| Crystal | Space group | Method | Zirconium electric field gradient (V<sub>zz</sub>) [×10²¹ V/m²] | Zr-site field-gradient asymmetry parameter | Zr quadrupolar coupling magnitude [MHz] | Highest pure quadrupole resonance frequency of zirconium [MHz] | Titanium electric field gradient (V<sub>zz</sub>) [×10²¹ V/m²] | Ti-site field-gradient asymmetry parameter |
|---|---|---|---|---|---|---|---|---|
| ZrTiCuZn | Pma2 | r²SCAN | -2.02 | 0.31 | 8.60 | 2.53 | 1.37 | 0.03 |